First-principles data

## TiZr2O6 (Immm), at 4 gigapascals
PBEsol results
volume per atom: 10.1 Å^3/atom

## SnSiGe2 (C2/m), (001)-plane biaxial strain: +1%
PET-OMat-S (machine-learned potential) results
volume per atom: 26.1 Å^3/atom

## TiBiAl2O6 (R3)
PBEsol results
volume per atom: 10.3 Å^3/atom

## Ta2NbVSi2 (P3m1)
PBE results
volume per atom: 16.9 Å^3/atom